Calculated properties

When the (010) surface of CaNb2O6 (Pbcn) is calculated with HSE06, as a correction to r²SCAN+rVV10 (remark: about 0.6 eV less on a face of like energy), the HSE06 ionization potential is 8.67 eV and the electron affinity χ calculated with HSE06 is 3.37 eV.

When the Cd3Te2S(100) surface (Imm2, #44) (against: TiO2) is calculated with HSE06, as a correction to r²SCAN+rVV10, the HSE06 ionization potential is 5.86 eV and the electron affinity χ calculated with HSE06 is 4.44 eV.

When the In3AgP2Te2(001) surface (P-4m2, #115) is calculated with HSE06, as a correction to r²SCAN+rVV10, the HSE06 ionization potential is 5.00 eV and the electron affinity χ calculated with HSE06 is 4.28 eV.

We ran HSE06, as a correction to r²SCAN+rVV10 on the Zn2GeTe4(100) surface (I-4, #82) and found that its HSE06 ionization potential is 4.93 eV and its hybrid-functional (HSE06) electron affinity at the most stable facet is 4.06 eV.

We ran HSE06, as a correction to r²SCAN+rVV10 on the Ca4N2S(130) surface (Cmcm, #63) and found that its HSE06 ionization potential is 3.54 eV and its hybrid-functional (HSE06) electron affinity at the most stable facet is 1.62 eV.

When the wolframite-type manganese molybdate(010) surface is calculated with HSE06, as a correction to r²SCAN+U+rVV10, the HSE06 ionization potential is 6.41 eV and the electron affinity χ calculated with HSE06 is 3.97 eV.

We ran HSE06, as a correction to r²SCAN+rVV10 on the (001) surface of SrSeO3 (P21/m) (remark: about 0.4 eV more on a face of like energy) and found that its HSE06 ionization potential is 6.43 eV and its electron affinity χ calculated with HSE06 is 1.47 eV.

When the (110) surface plane of Ni2Mn3O8 (nickel manganese oxide) (C2/m, #12) is calculated with HSE06, as a correction to r²SCAN+U+rVV10, the HSE06 ionization potential is 7.46 eV and the electron affinity χ calculated with HSE06 is 4.59 eV.

When the (010) surface of LiAlTeSe (Pna21) is calculated with HSE06, as a correction to r²SCAN+rVV10, the HSE06 ionization potential is 6.42 eV and the hybrid-functional (HSE06) electron affinity at the most stable facet is 2.82 eV.

We ran HSE06, as a correction to r²SCAN on the Al2MgGeN4(010) surface (Pmn21, #31) (atoms: as cut) and found that its HSE06 ionization potential is 6.52 eV and its electron affinity χ calculated with HSE06 is 1.65 eV.

When the Y2SiCl2(0001) surface (R-3m, #166) is calculated with HSE06, as a correction to r²SCAN+rVV10, the HSE06 ionization potential is 4.44 eV and the hybrid-functional (HSE06) electron affinity at the most stable facet is 4.17 eV.

When the alpha-lithium gallium oxide(10-14) surface is calculated with HSE06, as a correction to r²SCAN+rVV10, the HSE06 ionization potential is 7.16 eV and the hybrid-functional (HSE06) electron affinity at the most stable facet is 0.92 eV.

We ran HSE06, as a correction to r²SCAN+rVV10 on the GaCdSbS(11-20) surface (R3m, #160) and found that its HSE06 ionization potential is 4.98 eV and its electron affinity χ calculated with HSE06 is 4.01 eV.

When the monoclinic indium niobate(010) surface is calculated with HSE06, as a correction to r²SCAN+rVV10, the HSE06 ionization potential is 7.95 eV and the electron affinity χ calculated with HSE06 is 3.11 eV.

When the CdI2-type hafnium disulphide(0001) surface is calculated with HSE06, as a correction to r²SCAN+rVV10, the HSE06 ionization potential is 6.66 eV and the hybrid-functional (HSE06) electron affinity at the most stable facet is 5.07 eV.

We ran HSE06, as a correction to r²SCAN+rVV10 on the β-zinc oxalate(001) surface and found that its HSE06 ionization potential is 8.85 eV and its hybrid-functional (HSE06) electron affinity at the most stable facet is 3.71 eV.

We ran HSE06, as a correction to r²SCAN+rVV10 on the perovskite CrInO3(121) surface and found that its HSE06 ionization potential is 7.07 eV and its hybrid-functional (HSE06) electron affinity at the most stable facet is 3.99 eV.

We ran HSE06, as a correction to r²SCAN+rVV10 on the CdCu2SiTeS3(111) surface (Cm, #8) (remark: a learned potential puts a cut that couldn't be used 0.12 J/m² lower) and found that its HSE06 ionization potential is 5.71 eV and its electron affinity χ calculated with HSE06 is 3.97 eV.

We ran HSE06, as a correction to r²SCAN+rVV10 on the (0001) surface of tetradymite-type Sb2Te2Se (R-3m) and found that its HSE06 ionization potential is 4.49 eV and its electron affinity χ calculated with HSE06 is 4.19 eV.

When the (110) surface of AlSb (F-43m) is measured, the ionisation energy is 5.22 eV (single crystal, (110) face, 2e+17 carriers per cm³, 300 K, p-type, photoemission threshold) and the electron affinity is 3.6 eV (single crystal, (110) face, 300 K). We ran HSE06, as a correction to r²SCAN+rVV10 on the aluminum antimonide(110) surface (against: CdTe) and found that its HSE06 ionization potential is 5.16 eV and its electron affinity χ calculated with HSE06 is 3.46 eV.

We ran HSE06, as a correction to r²SCAN+rVV10 on the (100) surface of spinel ZnGa2O4 (Fd-3m) and found that its HSE06 ionization potential is 7.54 eV and its hybrid-functional (HSE06) electron affinity at the most stable facet is 3.08 eV.

We ran HSE06, as a correction to r²SCAN+rVV10 on the (100) surface of NaLiGa2Si4O12 (C2) (remark: a learned potential puts a cut that couldn't be used 0.23 J/m² lower) and found that its HSE06 ionization potential is 8.82 eV and its electron affinity χ calculated with HSE06 is 2.28 eV.

When the In2MgGeN4(210) surface (Pc, #7) is calculated with HSE06, as a correction to r²SCAN+rVV10, the HSE06 ionization potential is 6.08 eV and the electron affinity χ calculated with HSE06 is 3.77 eV.

We ran HSE06, as a correction to r²SCAN+rVV10 on the MgSr2BaSi2O8(01-11) surface (P-3m1, #164) (remark: about 2.4 eV more on a face of like energy) and found that its HSE06 ionization potential is 4.81 eV and its electron affinity χ calculated with HSE06 is -1.94 eV.